DFT results

According to PBE+D3(BJ), InSb$_3$Te$_6$ [R3m, #160] has an atomic volume of 31.1 Å^3/atom.